crystal & space group & method & magnetic moment [μB/atom] \\
\hline
RuRhCo$_4$ & C2/m & PBEsol+SOC & 1.3 \\